| Formula | Symmetry | Case | Method | Result |
|---|---|---|---|---|
| Sc3S2 | R-3m | (01-15) surface, ending in Sc over S, Sc and S | DFT-r2SCAN | tensile surface stress τ averaged over in-plane directions 1.2 N/m |
| SrS3(001) slab | P-42_1m | 2 S termination above S, from the bulk band edges | DFT-r2SCAN | valence band maximum below the vacuum level 6.22 eV |
| La6BiO12 | R-3 | neutral La vacancy defect, La-rich conditions | DFT-r2SCAN | energy of formation 11.51 eV |
| TiRuGe(011) slab | Ima2 | Ti termination above 2 Ti and, on the other side, Ti termination above 2 Ge | DFT-r2SCAN | mean surface energy γ 2.42 J/m2; mean tensile surface stress τ (in-plane average) 2.0 N/m |
| clinopyroxene ZnSiO3 | - | H interstitial | r2SCAN with HSE06 band edges | trap level E_t − E_v (−1/+1) 4.36 eV; trap depth E_c − E_t (−1/+1) 1.19 eV |
| YNb3S6(10-10) slab | P6_3/mcm | NbS2 termination above YNbS2 | DFT-r2SCAN | E_surf 1.32 J/m2 |
| GaAs | - | Si on the As site next to antisite Ga on the As sublattice | DFT-r2SCAN | E(d = 5.67 Å) − E(nearest pair) for q = -3 (lowest found) -0.18 eV |
| BaZn(BO3)F | P-6 | N on O's site | DFT-HSE06 | trap level E_t − E_v (0/+1) 0.69 eV; trap depth E_c − E_t (0/+1) 4.78 eV; trap level E_t − E_v (−1/0) 2.70 eV; trap depth E_c − E_t (−1/0) 2.78 eV |